DFT results

Within DD-r2SCANH, W$_{7}$O$_{6}$F$_{30}$ in R$\bar{3}$, rhombohedral is found to have a theoretical smallest direct gap of 6.402 eV.